Calculated properties

## calculated SiH2BrI structure
VASP (PBE-MBD) results
E_lat: 46.3 kJ/mol
V_m: 74.0 cm³/mol
mass density (ρ): 3.20 g/cm³

## CH3I
Quantum ESPRESSO (B86bPBE-XDM) results
E_lat: 45.6 kJ/mol
V_m: 45.2 cm³/mol
mass density (ρ): 3.14 g/cm³

## CH2ClI
r2SCAN-D4 results
E_lat: 50.2 kJ/mol

## calculated SiHFClI structure
Our DFT code (PBE-D3) results
E_lat: 48.3 kJ/mol
V_m: 75.1 cm³/mol
mass density (ρ): 2.80 g/cm³